Calculated properties

When Mg4ZnSSe4 [No. 1] is calculated with DFT-LDA (remark: doubtful: it includes the strain energy of another functional's geometry), the E_form is -1.2 eV atom⁻¹. We ran HSE on Mo3N2 [No. 167] (remark: doubtful: it includes the strain energy of another functional's geometry) and found that its E_form is -0.2 eV atom⁻¹. When SrScAs [No. 129] is calculated with r2SCAN-L (remark: doubtful: it includes the strain energy of another functional's geometry), the E_form is -1.0 eV atom⁻¹. We ran MS-PBEl on HfSeTe [No. 216] (remark: doubtful: it includes the strain energy of another functional's geometry) and found that its E_form is -1.0 eV atom⁻¹.